Simulation summary

With PBEsol + Landauer transport, we obtain for Co substituting for Al at the Σ3 (112)[1-10] symmetric tilt grain boundary of L1₂ Al<sub>3</sub>Sc (segregant areal density 0.61 nm^-2) (remark: the same calculation in r2SCAN missed its lab check on pure metals' clean boundaries; what a magnetic solute adds depends strongly on the functional; the functionals differ on the solute's moment; may not be converged; its magnetic state is unsure) a spin-up specific resistance of 3.88 fΩ m² and a spin-down resistance-area product of 3.88 fΩ m².

With r2SCAN + Landauer transport, we obtain for the (21-31) twin boundary in hcp Ti (remark: this method missed its lab check; may depend on the cell's size) a spin-up specific resistance of 6.63 fΩ m² and a spin-down resistance-area product of 6.96 fΩ m².

Calculations on the Mn-doped Σ17(530)[001] symmetric tilt grain boundary in bcc Mo (on Mo sites, solute coverage 1.15 atoms/nm²) with LDA + Landauer transport (remark: the same calculation in r2SCAN missed its lab check on pure metals' clean boundaries; what a magnetic solute adds depends strongly on the functional; the functionals differ on the solute's moment; may not be converged; its magnetic state is unsure) yield a spin-up specific resistance of 1.54 fΩ m² and a spin-down resistance-area product of 1.54 fΩ m².

With LDA + Landauer transport, we obtain for Co at the Σ9 (111)/(-1-15)[1-10] asymmetric tilt grain boundary in fcc Cu (on Cu sites, solute coverage 1.0 atoms/nm²) (remark: the same calculation in r2SCAN missed its lab check on pure metals' clean boundaries; a lower structure may exist; the solute hardly binds there; the solute's site lies off the boundary plane; what a magnetic solute adds depends strongly on the functional; may not be converged) a spin-up specific resistance of 0.318 fΩ m² and a spin-down resistance-area product of 0.627 fΩ m².

With LDA + Landauer transport, we obtain for the fcc Rh Σ9 (221)[1-10] symmetrical tilt grain boundary containing Co (on Rh sites, solute coverage 4.62 atoms/nm²) (remark: the same calculation in r2SCAN missed its lab check on pure metals' clean boundaries; the functionals differ widely on the added resistance; what a magnetic solute adds depends strongly on the functional; may not be converged) a spin-up specific resistance of 0.791 fΩ m² and a spin-down resistance-area product of 0.870 fΩ m².

With PBEsol + Landauer transport, we obtain for Mo substituting for Ni at the (101) twin boundary in MnP-type NiSi (0.99 solute atoms per nm²) (remark: the same calculation in r2SCAN missed its lab check on pure metals' clean boundaries; a lower structure may exist; what a magnetic solute adds depends strongly on the functional; the functionals differ on the solute's moment; may not be converged; its magnetic state is unsure) a spin-up specific resistance of 3.46 fΩ m² and a spin-down resistance-area product of 3.46 fΩ m².

Calculations on Mn substituting for Co at the Σ9 (221)[1-10] symmetric tilt grain boundary of fluorite CoSi<sub>2</sub> (segregant areal density 2.36 nm^-2) with PBEsol + Landauer transport (remark: the same calculation in r2SCAN missed its lab check on pure metals' clean boundaries; a lower, rearranged form isn't counted; what a magnetic solute adds depends strongly on the functional; the functionals differ on the solute's moment; may not be converged) yield a spin-up specific resistance of 3.53 fΩ m² and a spin-down resistance-area product of 2.95 fΩ m².